Formula, System, Theory, Remark, Magnitude of the vacuum-level offset between the two faces [eV]
"slab model of the monoclinic ZrO2 (010) surface (P21/c, free-standing, 6 cation layers)", with 2 adsorbed H2O per face in a 27 Å² surface unit cell, r²SCAN on r²SCAN+rVV10 geometries, not checked against measurements; sensitive to the arrangement of H, 0.55
"slab model of the monoclinic HfO2 (001) surface (P21/c, free-standing, 6 cation layers)", with 1 adsorbed NH3 per face in a 26 Å² surface unit cell, r²SCAN on r²SCAN+rVV10 geometries, not checked against measurements; sensitive to the arrangement of H, 0.18